{"formula": "glassy AlN", "case": "reaction Al-N + H2S → Al-SH + H-N of one molecule with one Al-N bond, at one 1.81 Å bond picked for a low transition state and for a low product, with the attacked Al bonded to 4 N, and the leaving N to 4 Al at angles of 86°, 109° and 126° to the bond, with the molecule beside it, before it reacts", "xc": "r2SCAN+rVV10", "remark": "a learned potential made the glass; other bonds change too", "Al–N distance (attacked atom to leaving atom) [Å]": 1.83, "Al···S separation of the attacked centre and the guest molecule's S [Å]": 2.42, "distance d(S–H) between the molecule's S and the H being transferred [Å]": 1.37, "r(leaving N···transferred H) [Å]": 3.02}